* Ti₄Co₃IrBi₄ (P4̄3m): DFT-HSE06 (remark: doubtful: two programs disagree under PBEsol) real refractive index (589 nm) 5.370